Computed values

[r²SCAN] CoFeSi (Pnma): density of states within about 0.4 eV of the Fermi level = 0.709 states/eV per atom, spin polarisation near the Fermi level = -49.38 %, largest spin moment on one atom = 2.295 μB
[r²SCAN] ordered LaPd₂Ga₁.₅Al₀.₅ (C222) (remark: doubtful: a reported test of magnetic order or of stability may not show what is said of it): lattice constant a = 6.033 Å, lattice constant b = 6.462 Å
[PET-MAD-S 1.6 (machine-learned potential)] GeNb₂Ru₃Si₂Ta (Amm2): volume = 14.9 Å³ per atom
[GGA-PBEsol] ClCuIn₂Se₃ (Cm), (010) surface, slab thickness = 4.1 Å: ionization potential = 5.40 eV
[HSE] triiron aluminide (Immm) (remark: doubtful: it relaxed to a cell whose proportions differ from the given one's by over 8%): volume = 12.6 Å³ per atom
[HSE] silver metaborate (C2/c): theoretical band gap = 3.27 eV
[r²SCAN] YAgSnTe3 (P21/m), (100) surface, 8.5 Å film: ionization potential = 4.30 eV
[MS2] CuNi₄Sc (F4̄3m), neutral missing Cu atom, 24 atoms per supercell, pure elements as reference (remark: doubtful: it includes the strain energy of another functional's geometry): formation energy = 1.71 eV
[MACE-MPA-0 (machine-learned potential)] Ga₃IrY₂ (P6₃/mmc), (101̄0) surface, slab thickness = 14.1 Å: surface energy = 1.14 J/m²
[HSE] ordered PtCoSi₀.₅Ge₀.₅ (P4mm), substitutional Ga on the Si site, 1 of 4 replaced: density of states within about 0.4 eV of the Fermi level = 0.187 states/eV per atom, spin polarisation near the Fermi level = -33.24 %, net spin moment of the cell = 8.799 μB, largest spin moment on one atom = 1.659 μB
[HSE] Cl₃IPdRb₂ (Amm2), neutral native Rb interstitial, 28 atoms/cell: theoretical gap between filled and empty levels = 0.000 eV
[GGA-PBEsol] Rb3KCu2P2 (Pm), Ba substituting for K, 1 in 6 (remark: doubtful): net spin moment of the cell = 0.199 μB, largest spin moment on one atom = 0.015 μB
[rVV10] Sn3PtS8 (P-3m1): theoretical band gap = 1.03 eV
[r²SCAN] AgCuIrMg₃Y₃ (P3), neutral Cu antisite on the Mg site, 27 atoms per supercell, pure elements as reference: formation energy = 0.39 eV
[DFT-LDA] OPb₂Ti₆ (P3̄m1), (101̄0) surface, slab thickness = 10.3 Å: density of states within about 0.2 eV of the Fermi level = 1.196 states/eV per atom
[r²SCAN] Pt₃Se₆TaTe₂ (P3m1), substitutional Ga on the Pt site (site 1 of 3), 1 of 9 replaced: density of states within about 0.4 eV of the Fermi level = 0.339 states/eV per atom